Simulation summary

tetragonal BaF12P2 (space group P-4m2, No. 115) by GW (G0W0@r2SCAN) → calculated smallest direct gap 13.36 eV, quasiparticle residue at the top of the valence band 0.84, spectral weight of the quasiparticle peak at the CBM 0.90, calculated energy gap including spin-orbit interaction 13.35 eV, calculated direct gap E_g,dir with spin-orbit coupling included 13.35 eV
monoclinic KRaS4Ta (space group P2_1/m, No. 11) by r2SCAN+rVV10 → V_zz at the Ta nucleus -9.91 ×10²¹ V/m², η of the EFG at Ta 0.09, magnitude of the Ta quadrupole coupling constant 760 MHz, highest nuclear quadrupole resonance frequency of tantalum 163 MHz
C2H3ClOS (space group Pnma) by r2SCAN+rVV10 → magnitude of the S quadrupole coupling constant 33.0 MHz, highest nuclear quadrupole resonance frequency of sulfur 18.8 MHz, V_zz at the Cl nucleus 31.2 ×10²¹ V/m², η of the EFG at Cl 0.16, magnitude of the Cl quadrupole coupling constant 61.7 MHz, highest nuclear quadrupole resonance frequency of chlorine 31.0 MHz
monoclinic AlFeO6Y2 (space group P2_1/c, No. 14) by r2SCAN+U → V/N 10.8 Å^3/atom
NaBa4B10O18ClF2 (space group P21/c) by r2SCAN meta-GGA → calculated smallest direct gap 5.71 eV
monoclinic HfK2Te6U2 (space group C2/m, No. 12) by r2SCAN+rVV10 → V/N 37.2 Å^3/atom
Ba2YMoO6 (space group C2/m) by r2SCAN+U → V_zz at the Ba nucleus 2.77 ×10²¹ V/m², η of the EFG at Ba 0.86, magnitude of the Ba quadrupole coupling constant 15.8 MHz, highest nuclear quadrupole resonance frequency of barium 8.82 MHz, V_zz at the Y nucleus 3.15 ×10²¹ V/m², η of the EFG at Y 0.06
hexagonal BeILa2Ni (space group P-6m2, No. 187) by r2SCAN+rVV10 → Bader partial charge averaged over La sites 1.27 e, Bader partial charge averaged over Ni sites -2.22 e, Bader partial charge averaged over Be sites 0.51 e, Bader partial charge averaged over I sites -0.83 e
orthorhombic Fe5Ge3 (space group Cmcm, No. 63) by r2SCAN meta-GGA → enthalpy of formation 0.06 eV per atom
HfZrCSb (space group P-6m2) by r2SCAN meta-GGA → bare intraband plasma frequency ħω_p 4.81 eV, smallest principal value of unscreened ħω_p 3.59 eV, lowest plasmon energy 18.59 eV, −Re(ε)/Im(ε) at a wavelength of 633 nm 0.25, percentage of solar radiation absorbed by an opaque slab 43 %, T_vis of a 10 nm film 33 %
monoclinic AlBr5Ge (space group Cc, No. 9) by r2SCAN+rVV10 → V_zz at the Al nucleus -1.25 ×10²¹ V/m², η of the EFG at Al 0.70, magnitude of the Al quadrupole coupling constant 4.45 MHz, highest nuclear quadrupole resonance frequency of aluminum 1.24 MHz, V_zz at the Ge nucleus -19.8 ×10²¹ V/m², η of the EFG at Ge 0.06
trigonal Br6NpSrTl (space group P-31c, No. 163) by HSE06 hybrid DFT → calculated electronic band gap 3.77 eV